{"formula": "acetone adsorbed on dried amorphous SiO2, with strained, exposed Si and 1.4 free OH per nm²", "case": "associative (non-dissociative) adsorption at 0.69 nm⁻²", "xc": "RPBE-D3//r²SCAN+rVV10", "remark": "the same calculation in r2SCAN+rVV10 missed its lab check; one small patch, and a learned potential made the glass; the surface is metastable, as it has a lower form; at best metastable, as a reacted form is lower in r2SCAN+rVV10", "adsorbate binding energy E_b (more negative = stronger binding) [eV]": -1.10}
{"formula": "amorphous Si2N2O with 1.7 NH2, 3.4 OH and 3.4 NH per nm²", "case": "reaction O-H* + SiMe3(NMe2) → O-SiMe3* + HNMe2 (SiMe3(NMe2) = (dimethylamino)trimethylsilane), 1.18 nm² cell", "xc": "HSE06-D3(BJ)//r²SCAN+rVV10", "remark": "r2SCAN+rVV10 missed its lab check on barriers; its edge-sharing tetrahedra may be unusually reactive; one patch of a glass that a learned potential made; the slab has a lower form", "activation barrier from the adsorbed state [eV]": 0.55, "energy of the transition state with respect to the separated reactants [eV]": -0.31}
{"formula": "gaseous SiCl2", "case": "name: silicon dichloride", "xc": "binary-encounter-Bethe (BEB) theory on Hartree-Fock orbitals with an ωB97M-V threshold", "remark": "not checked against measurements", "total ionisation cross section σ_ion for 12 eV electrons [Å²]": 0.354, "total ionisation cross section σ_ion for 15 eV electrons [Å²]": 1.41, "total ionisation cross section σ_ion for 20 eV electrons [Å²]": 3.81, "total ionisation cross section σ_ion for 30 eV electrons [Å²]": 6.85, "total ionisation cross section σ_ion for 50 eV electrons [Å²]": 9.06, "total ionisation cross section σ_ion for 70 eV electrons [Å²]": 9.32}
{"formula": "bond scission in SiBr3N(CH3)2* yielding SiBr2N(CH3)2* + Br* on hexagonal MoSi2(10-11) terminated by Si atoms", "xc": "RPBE//rev-vdW-DF2", "remark": "the saddle is mainly another motion than the bond's breaking", "apparent activation energy relative to the gas-phase reactant [eV]": 1.31}
{"formula": "vapor-phase ligand metathesis of ReF6 with Al(CH3)3 giving Re(CH3)F5 and Al(CH3)2F", "xc": "PW6B95-D3(BJ)//ωB97X-D3(BJ)", "remark": "not checked against measurements; strong spin-orbit coupling is left out", "heat of reaction ΔH at 298 K [kJ/mol]": -109.3}
{"formula": "non-crystalline HfO2 with 6.7 surface OH per nm²", "case": "reaction O-H* + ZrCp(NMe2)3 → O-Zr(C5H5)(NMe2)2* + HNMe2 (first ligand exchange), 1.19 nm² surface cell", "xc": "rev-vdW-DF2//r²SCAN+rVV10", "remark": "r2SCAN+rVV10 missed its lab check on barriers; a barrierless path may exist; one patch of a glass that a learned potential made", "activation energy from the adsorbed state [eV]": 0.09, "E_TS − E(separated reactants) [eV]": -1.22}
{"formula": "ScF3(100) at its fivefold site", "case": "reaction Sc(Me2amd)* + F* + H(Me2amd)(g) → Sc(Me2amd)2* + HF(g) (Me2amd = N,N'-dimethylacetamidinate) at a top Sc atom (originally bonded to 5 F), 1.62 nm² surface cell", "xc": "rev-vdW-DF2//r²SCAN+rVV10", "remark": "not checked against measurements; a state may be metastable; crowded by its periodic images", "reaction energy for uptake of the ligand [eV]": 1.49}
{"formula": "tetragonal (P42/nmc) Hf0.5Zr0.5O2 with Mg on 3.12% of the cation sites and compensating vacancies on 1.56% of the O sites", "case": "clamped to the polar phase's (111) plane at +1% biaxial strain, in its own lowest orientation, one quasi-random Zr16Hf15MgO63 cell", "xc": "HSE06 on r²SCAN+rVV10 geometries", "remark": "not checked against measurements; the tetragonal cell is distorted, and is tetragonal only on average", "computed band gap E_g (counting any defect levels) [eV]": 5.75}
{"formula": "non-crystalline TiO2 with 4.1 surface OH groups per square nanometer", "case": "reaction O-H* + HfCpCl3 → O-HfCl3* + CpH (HfCpCl3 = trichloro(cyclopentadienyl)hafnium), 1.46 nm² supercell", "xc": "r²SCAN+rVV10", "remark": "this method missed its lab check on barriers; one patch of a glass that a learned potential made", "activation barrier from the adsorbed state [eV]": 1.17, "energy of the transition state with respect to the separated reactants [eV]": -0.65}
{"formula": "V_N near the Si4O5N2/Si(001) interface", "case": "0.1 Å from interface 2 in a-Si4O5N2, coordinated by 3 Si", "xc": "HSE", "remark": "one site in one model; the defect moves or rebonds away from this site; includes a wider rearrangement of the stack; this method missed its lab check; includes rebonding", "mass-weighted structural difference between the equilibrium geometries in charge states +1 and -1 [amu^½ Å]": 8.1}
{"formula": "hydrogen-passivated silicon (111) surface", "case": "reaction BCl3(g) + H* → BCl2* + HCl(g) (exchange with a surface group; the two bonds swap partners) at a surface Si atom, 1.15 nm² supercell", "xc": "transition-state theory on rev-vdW-DF2//r²SCAN+rVV10", "remark": "not checked against measurements", "lg(r/s⁻¹) per vacant site for reaction from the gas phase at 400 °C and 1 Torr": -7.0, "lg(r/s⁻¹) per vacant site for reaction from the gas phase at 600 °C and 1 Torr": -4.8, "lg(r/s⁻¹) per vacant site for reaction from the gas phase at 800 °C and 1 Torr": -3.4, "lg(r/s⁻¹) per vacant site for reaction from the gas phase at 1000 °C and 1 Torr": -2.4, "decadic logarithm of the unimolecular rate constant (s⁻¹) for reaction of the adsorbed complex at 400 °C": 1.7, "decadic logarithm of the unimolecular rate constant (s⁻¹) for reaction of the adsorbed complex at 600 °C": 4.1}
{"formula": "low-density non-crystalline InGaZnO4 (mass density 5.53 g/cm³)", "case": "10 O atoms (those within 4 Å of the defect) at an O vacancy (charge +2; the missing O was bonded to 3 In and 1 Ga; nearest metals In at 1.7 Å, Ga at 2.5 Å, In at 2.5 Å, In at 2.6 Å and Zn at 3.0 Å)", "xc": "r²SCAN", "remark": "not checked against measurements; a learned potential made the glass; includes a lasting rearrangement of the glass; without the cell's charged background, about 0.2 eV higher per unit of positive charge", "average initial-state O 1s core-level binding energy shift relative to the same atoms in the defect-free structure [eV]": 0.10}
{"formula": "the reaction CHNH2* → CHNH* + H* on Co(0001)", "xc": "r²SCAN+rVV10//rev-vdW-DF2", "remark": "not checked against measurements", "ΔE of reaction with adsorbates at infinite separation [eV]": -0.69}
{"formula": "O vacancy near the amorphous Al2O3/amorphous In3GaZn2O8 interface", "case": "1.4 Å into the amorphous Al2O3 from interface 2, total charge +1, reaction: H in the O vacancy → the vacancy + H on a nearby anion", "xc": "HISS", "remark": "one path at one site in one model; the products have a lower arrangement; not checked against measurements", "barrier height for the reverse reaction [eV]": 0.77, "energy of reaction (final minus initial state) [eV]": 1.46}
{"formula": "bare Ru(0001) surface", "case": "reaction Ru(EtCp)2 → C14H17Ru* + H* (by C-H scission; Ru(EtCp)2 = bis(ethylcyclopentadienyl)ruthenium) at a full inhibitor layer of thiophene (bound by thiophene → C4H4S*; 2.5 per nm²), less one molecule per cell,, 1.57 nm² supercell", "xc": "optB88-vdW//r²SCAN+rVV10", "remark": "not checked against measurements", "reaction energy to the adsorbed products, relative to the separated reactants [eV]": -0.65}
{"formula": "the gas-phase dissociative electron attachment e⁻ + Rh(SiH3) → Rh + SiH3⁻", "xc": "PBE0-D3(BJ)//ωB97X-D3(BJ)", "remark": "not checked against measurements; a ground state's spin is unsure; an atom's spin-orbit lowering may be too small", "E_th (thermochemical, 0 K) [eV]": 1.47}
{"formula": "adsorbed CCHCHC on Ir(111)", "xc": "rev-vdW-DF2", "q_Bader(ads) [e]": -0.67, "adsorbate-induced work function change, one adsorbate per 1.03 nm² [eV]": -0.63, "highest-frequency harmonic mode of the adsorbate [cm-1]": 3081}
{"formula": "β-gallium oxide", "case": "Cl_O, threefold-coordinated O site with two octahedral Ga neighbors, charge state +1, free-carrier scattering neglected, defect concentration 1×10²⁰ cm⁻³, lattice parameters b < c < a", "xc": "r²SCAN + T-matrix and Boltzmann transport", "remark": "this method missed its lab check on dopants that give free carriers; the defect's scattering is probably a little low", "κ_L along a at room temperature [W/(m K)]": 13.1, "phonon thermal conductivity in the b direction at room temperature [W/(m K)]": 20.2, "lattice contribution to the thermal conductivity normal to both the a and b axes at room temperature [W/(m K)]": 16.9}
{"formula": "In-Ga-Zn oxide (amorphous, 4:1:1 metal atomic ratio)", "case": "In atom (bonded to 6 O; 3.76 Å from the defect) at an O vacancy holding one H (charge +1; as H on metal; the missing O was bonded to 3 In and 1 Zn; nearest metals Zn at 1.9 Å, In at 2.1 Å, In at 2.2 Å, In at 2.4 Å and In at 3.6 Å)", "xc": "r²SCAN", "remark": "not checked against measurements; a learned potential made the glass; without the cell's charged background, about 0.2 eV higher per unit of positive charge; with the core hole its sign may differ", "initial-state In 1s core-level binding energy shift relative to the In average in the defect-free film [eV]": 0.61, "ΔE_B(In 1s, initial state) with respect to the same site in the defect-free cell [eV]": 0.46}
{"formula": "gas-phase protolysis Ni(CH2CHCH2)Cp + HI → NiCpI + CH3CHCH2", "xc": "transition-state theory with Eckart tunneling on PBE0-D3(BJ)//ωB97X-D3(BJ)", "remark": "the same calculation in ωB97M-V missed its lab check on rates; needs a change of spin, so may be far slower", "triplet-channel log₁₀[k_∞(100 °C)/(cm³ molecule⁻¹ s⁻¹)]": -19.8, "triplet-channel log₁₀[k_∞(200 °C)/(cm³ molecule⁻¹ s⁻¹)]": -18.0, "triplet-channel log₁₀[k_∞(300 °C)/(cm³ molecule⁻¹ s⁻¹)]": -16.8, "triplet-channel log₁₀[k_∞(400 °C)/(cm³ molecule⁻¹ s⁻¹)]": -15.9}
{"formula": "gaseous Zr2Cl8 in the saturated vapor over solid ZrCl4", "case": "polymeric chains, space group P2/c, 2 formula units in the primitive cell", "xc": "r²SCAN-D4//rev-vdW-DF2", "remark": "the same calculation in rev-vdW-DF2 missed its lab check on differences between like compounds; melting and decomposition are ignored", "molar fraction at a saturation vapour pressure of 1 Torr": 8.1e-05}
{"formula": "L12 scandium trialuminide", "sg": "Pm-3m", "case": "Rh_Al", "xc": "GGA-PBEsol", "remark": "not checked against measurements", "defect relaxation volume [Å3]": -3.1, "lowest (most negative or least positive) strain derivative of the formation energy among defect orientations, (001) biaxial tension [meV/%]": 2, "maximum dE_f/dε over defect orientations for biaxial tensile strain in the (001) plane [meV/%]": 41, "minimum ∂E_form/∂ε over orientations, uniaxial tension along [100] with lateral relaxation [meV/%]": 1, "rate of change of the formation energy with uniaxial-stress tensile strain along [100], highest value over orientations [meV/%]": 32}
{"formula": "process GaH2(PH3)(g) + e⁻ → GaH(PH3)(g) + H⁺(g) + 2e⁻", "xc": "CCSD(T)//ωB97X-D3(BJ)", "remark": "not checked against measurements", "E_th (thermochemical, 0 K) [eV]": 15.51}
{"formula": "bare Mo(110) surface", "case": "reaction HfCl4 → HfCl3* + Cl* at a full inhibitor layer of acetic acid (bound by AcOH → C2H3O* + O* + ½ H2; 3.9 per nm²), 1.54 nm² supercell", "xc": "optB88-vdW//r²SCAN+rVV10", "remark": "not checked against measurements", "reaction energy to the adsorbed products, relative to the separated reactants [eV]": -2.20}
{"formula": "wurtzite ZnO (0001) slab model (space group P63mc, 3 cation layers, no substrate)", "case": "2×2 cell (36 Å²), adsorbed ion pairs at 2 per cell, F⁻ on the positive face, H⁺ on the negative face", "xc": "one-shot HSE06 on r²SCAN+rVV10 orbitals and geometries", "remark": "not checked against measurements; sensitive to the arrangement of H; the k-mesh can miss a band edge", "ionization energy at the positive polar face [eV]": 7.85, "ionisation energy I of the surface with negative bound charge [eV]": 6.08, "electron affinity E_vac − E_C on the side with positive bound polarization charge [eV]": 4.72, "electron affinity of the negative polar surface [eV]": 2.96, "computed band gap E_g (counting any surface states) [eV]": 3.12}
{"formula": "gaseous AlH2(NMe2)", "case": "name: (dimethylamido)dihydridoaluminium", "xc": "ωB97M-V without VV10//ωB97X-D3(BJ)", "dipole moment μ [D]": 0.98}
{"formula": "interstitial O atom beneath the CoSi2(111) surface with Si termination", "case": "5 O adatoms per cell (10.1 nm⁻²), the most weakly bound one moved to its preferred site between 2.58 and 5.16 Å deep while the rest remain adsorbed", "xc": "rev-vdW-DF2", "remark": "the layer reconstructs the surface, and other reconstructions may be lower; metastable, as a structure with a displaced host atom lies lower", "perpendicular height of oxygen measured from the outermost atoms of the clean surface [Å]": -3.39, "distance from the oxygen atom to its nearest silicon neighbor [Å]": 1.69, "distance from the oxygen atom to its nearest cobalt neighbor [Å]": 1.90, "r(O···O) to the closest other O in the layer [Å]": 4.72, "O Bader charge [e]": -1.55}
{"formula": "NiCl2(a) → NiCl(a) + Cl(a) on NiSi(111)-Ni/Si", "xc": "optB88-vdW//rev-vdW-DF2", "remark": "this method puts whole depositions too far uphill", "ΔE of reaction with adsorbates at infinite separation [eV]": -0.76}
{"formula": "bare W(110) surface", "case": "reaction Hf(OiPr)4 → Hf(OiPr)3* + OiPr* (Hf(OiPr)4 = tetraisopropoxohafnium) at a full inhibitor layer of bis(dimethylamino)dimethylsilane (bound by SiMe2(NMe2)2 → SiC4H12N* + C2H6N*; 1.3 per nm²), less one molecule per cell,, 1.48 nm² supercell", "xc": "optB88-vdW//r²SCAN+rVV10", "remark": "not checked against measurements", "energy of the transition state with respect to the separated reactants [eV]": -2.37, "activation barrier from the adsorbed state [eV]": 0.39, "ΔE_TS, inhibited minus uninhibited surface, each at its best site [eV]": 0.68, "reaction energy to the adsorbed products, relative to the separated reactants [eV]": -2.52}
{"formula": "gold", "sg": "Fm-3m", "case": "free-standing [111] NW (diameter 0.56 nm), 10 atoms/cell", "xc": "r²SCAN", "remark": "partly reconstructed from the ideal cut", "DOS at E_F [states/(eV atom)]": 0.248}
{"formula": "amorphous Si3N4 with surface densities of 4.3 NH2 and 4.3 NH per nm²", "case": "reaction BuCCH → C6H10* (in which the surface's Si-N bond parts; BuCCH = 1-hexyne), in-plane cell area 1.16 nm², pressure of the gas 10 Pa", "xc": "transition-state theory on rev-vdW-DF2//r²SCAN+rVV10", "remark": "this method missed its lab check on sticking probabilities; its edge-sharing tetrahedra may be unusually reactive; one patch of a glass that a learned potential made; the slab has a lower form; with estimated vibrations", "log₁₀ of the net reaction rate per surface site (s⁻¹) at 150 °C, side reactions ignored": -19.3, "log₁₀ of the net reaction rate per surface site (s⁻¹) at 250 °C, side reactions ignored": -15.8, "log₁₀ of the net reaction rate per surface site (s⁻¹) at 350 °C, side reactions ignored": -13.4, "log₁₀ of the net reaction rate per surface site (s⁻¹) at 450 °C, side reactions ignored": -11.6}
{"formula": "CaCu5-type LaCu5", "sg": "P6/mmm", "xc": "RPBE", "remark": "not checked against measurements", "ħ²ω_p² (Drude, E ∥ a) [eV²]": 15.2, "square of the intraband plasma energy along the c axis [eV²]": 41.8}